Computed values

* LaFClI (R3m), (0001)-plane biaxial strain: -0.75%: HSE06+D3 lattice constant a 4.194 Å, lattice constant c 22.12 Å, density 4.736 g/cm³, mean distance to the nearest neighbour 2.782 Å, shortest distance from Cl to its first shell of neighbours 2.964 Å, longest distance from Cl to its first shell of neighbours 2.970 Å
* YZrAs<sub>2</sub> (R-3m): PBEsol elastic constant C13 78.68 GPa, elastic constant C33 158.8 GPa, elastic constant C44 90.44 GPa, Poisson's ratio (Hill average) 0.253, longitudinal speed of sound in a polycrystal 5.425 km/s, transverse speed of sound in a polycrystal 3.121 km/s
* HgZn<sub>5</sub>S<sub>4</sub>Se<sub>2</sub> (P3m1): HSE06 calculated smallest direct gap 1.937 eV
* PdSi (Pm-3m): r²SCAN density 7.999 g/cm³, mean distance to the nearest neighbour 2.627 Å, lattice constant a 3.034 Å, mean distance from the Pd site to its 8 nearest neighbours 2.627 Å [experimental value: PdSi (MnP type, Pnma): density 7.693 g/cm³ (X-ray density)]
* LiLuNiSn (F-43m), (001)-plane biaxial strain: -2%: PBEsol volume 16 Å³ per atom
* CaPt3Ga4 (P4/mmm), on the lattice of SrPt3Ga4: r²SCAN density of states within about 0.2 eV of the Fermi level 0.400 states/eV per atom
* TiMo<sub>3</sub>C<sub>2</sub>N<sub>2</sub> (I4/mmm): HSE12s density of states within about 0.2 eV of the Fermi level 0.477 states/eV per atom
* Ti<sub>3</sub>Zn<sub>2</sub>In (Cmmm): MACE-MPA-0 (machine-learned potential) lowest optical phonon at the zone centre (negative if imaginary) 120.1 cm⁻¹
* MgTlO6I (P312): LDA hole mass (harmonic mean over directions) 3.342 m_e, shear modulus (Hill average) 55.21 GPa, Young's modulus (Hill average) 145.9 GPa, elastic constant C11 242.4 GPa, elastic constant C12 111.5 GPa
* Y<sub>3</sub>GaInN<sub>5</sub> (Imm2): r²SCAN density 6.463 g/cm³, mean distance to the nearest neighbour 2.314 Å, lattice constant a 3.347 Å, lattice constant b 4.807 Å, lattice constant c 16.65 Å, mean distance from the Y site to its 6 nearest neighbours 2.388 Å
* V3WAl2C2 (P3m1): r2SCAN+SOC formation energy -0.5 eV per atom
* BaCuSnGe<sub>2</sub> (I4mm): HISS density of states within about 0.4 eV of the Fermi level 0.216 states/eV per atom, highest zone-centre vibration of the computed cell 194.1 cm⁻¹, energy of mixing from BaCuSn3 and BaCuGe3 in the I4mm structure 26.45 meV/atom
* NbMoSeTe<sub>3</sub> (P3m1), (0001)-plane biaxial strain: -3%: rMGGAC net magnetic moment 0.1 μB per atom
* HfFe<sub>5</sub> (F-43m), +2.4% [110] uniaxial strain: PBEsol volume 13 Å³ per atom
* Sr<sub>4</sub>ZnTl (P4/mmm): AM05 lowest optical phonon at the zone centre (negative if imaginary) 38.74 cm⁻¹
* Pb5Se3Te2 (R3m): r²SCAN formation energy -0.4 eV per atom
* CsLiSe (P4/nmm): PBEsol lowest optical phonon at the zone centre (negative if imaginary) 55.42 cm⁻¹, mean electronic relative permittivity 4.603, long-wavelength refractive index (mean over directions) 2.146, birefringence (extraordinary less ordinary index) -0.074
* TaCu<sub>2</sub>Al (Fm-3m): HSE06 Poisson's ratio (Hill average) 0.362, longitudinal speed of sound in a polycrystal 4.861 km/s, transverse speed of sound in a polycrystal 2.260 km/s, elastic Debye temperature 314.3 K
* WO<sub>2</sub> (Fm-3m), (001)-plane biaxial strain: +1%: HSE06 calculated band gap 0.0 eV
* Cd<sub>3</sub>Zn<sub>4</sub>Se<sub>7</sub> (R3m): GW (G0W0 from r2SCAN) calculated band gap 1.7 eV
* ordered Sc<sub>0.2</sub>Al<sub>0.8</sub>N (I-4m2): PBEsol mean electron effective mass 0.45 electron masses
* NaScAg<sub>2</sub>Cl<sub>6</sub> (R3), (0001)-plane biaxial strain: +0.75%: HSE06 calculated smallest direct gap 4.462 eV
* Mg<sub>2</sub>SiS<sub>4</sub> (I-42m): r²SCAN lowest optical phonon at the zone centre (negative if imaginary) 102.1 cm⁻¹, mean electronic relative permittivity 3.902, long-wavelength refractive index (mean over directions) 1.976, birefringence (extraordinary less ordinary index) 0.011
* Y2ScInN4 (Pmm2), -3.6% uniaxial strain along [001]: PBE0-1/3 calculated band gap 3.1 eV